(2×2)-O/Ru(0001) (0.25 ML, hcp hollow), surface Ru atom (bonded to 9 Ru, and to O of the adsorbate; 1.2 Å below the adsorbate-free surface's top heavy atom) beside intact adsorbed SOCl2, 0.99 nm⁻² coverage by RPBE ΔSCF on r²SCAN+rVV10 geometries (remark: at best metastable, as a reacted form is lower) → Ru 3d5/2 core-level binding energy relative to EF (calibrated against one experimental peak) 279.70 eV, Ru 3d5/2 binding energy shift relative to the substrate peak -0.30 eV